Computed values

r²SCAN+rVV10 run on K3P11 (Pbcn) finished: gap slope with pressure = -130 meV/GPa, calculated gap slope with log volume = 1.97 eV, calculated least direct gap slope with log volume = 1.73 eV, hydrostatic bulk modulus = 15.1 GPa
r2SCAN run on Ga₄BaGe₃ (P4/mmm, tetragonal) finished: field gradient Vzz (Ba) = -3.04 ×10²¹ V/m², field gradient's asymmetry (Ba) = 0.00, quadrupole coupling size (Ba) = 17.3 MHz, highest NQR line (Ba) = 8.66 MHz, field gradient Vzz (Ga) = -6.62 ×10²¹ V/m², field gradient's asymmetry (Ga) = 0.31
r²SCAN+rVV10 shifted to the HSE06 gap run on PuBa₄S₆ (R-3c, rhombohedral) finished: refractive index at 589 nm (across c) = 2.36, refractive index at 589 nm (along c) = 2.46
r²SCAN+rVV10 run on C₆H₁₄N₄O₆ (P2₁/c, monoclinic) finished: nearest neighbours (H–N) = 1.01 Å, nearest neighbours (H–O) = 1.07 Å, nearest neighbours (C–H) = 1.09 Å, nearest neighbours (C–O) = 1.22 Å